First-principles data

PBEsol on r²SCAN geometries predicts that Ge substituting for Ni in amorphous Ni55W45 (arithmetic mean over sites) (remark: the same calculation in r2SCAN missed its lab check; a learned potential made the glass; only 2 sites gave a value; sites were chosen for an easy hop of the host's atom) has an activation energy of the vacancy hop relative to Ni's own (barrier difference less binding) of -0.27 eV.

PBEsol on r²SCAN geometries gives In on Ni's site in amorphous Ni50Ta50 (mean over sites) (remark: the same calculation in r2SCAN missed its lab check; a learned potential made the glass; some hops end in hardly any well; only 1 site gave a value; sites were chosen for an easy hop of the host's atom) an activation energy of the vacancy hop relative to Ni's own (barrier difference less binding) of 0.59 eV.